First-principles data

tetragonal SrMgSbF(103) [P4/nmm] by r²SCAN => surface energy 0.60 J/m2
hexagonal Hf3CuBe5(11-21) [P-62m] by r²SCAN => surface energy 2.09 J/m2
hexagonal HfRu3Be2Al6(11-21) [P6/mmm] by r²SCAN => surface energy 1.94 J/m2
tetragonal BaSrSb(110) [I4/mmm] by r2SCAN+rVV10 => surface energy 0.52 J/m2
B20 CoSi [P213], (210) surface, no spin by r2SCAN+rVV10 => surface energy 2.61 J/m2
monoclinic GeSb7(21-1) [Pm] by r²SCAN (remark: perhaps lowered by a distortion) => surface energy 0.31 J/m2
rhombohedral Ba2CaB2N4(11-20) [R-3m] by r²SCAN => surface energy 1.79 J/m2
LaNiGe3 [I4mm], (110) surface, no spin by r²SCAN => surface energy 1.05 J/m2
monoclinic Pt3InSn5(20-1) [C2/m] by r²SCAN => surface energy 0.67 J/m2
tetragonal CsPd2Sb2(105) [I4/mmm] by r2SCAN+rVV10 (remark: perhaps lowered by a distortion) => surface energy 0.42 J/m2
orthorhombic Ce2TaC2(012) [Immm] by r²SCAN => surface energy 1.27 J/m2
CaMg2Zn12GeF32 [C2], (011) surface by r2SCAN+rVV10 => surface energy 0.71 J/m2
orthorhombic BaSi2O5(001) [Cmce] by r²SCAN => surface energy 0.28 J/m2
monoclinic Ti4GeSi3(100) [P21/m] by r²SCAN => surface energy 1.80 J/m2
HfNbS4 [P2/m], (001) surface by r2SCAN+rVV10 => surface energy 0.19 J/m2
Ba3Ti3O6(BO3)2 [P-62m], (10-11) surface by r²SCAN => surface energy 0.93 J/m2